Simulation summary

1. Zn8Ti7NbF48 (R-3, #148): r2SCAN0 formation energy -3.4 eV/atom
2. V4MoMn (110) (P4/mmm, #123): r²SCAN (remark: on (110), next to Mn and V) energy of H2O's fragments side by side in r2SCAN -2.68 eV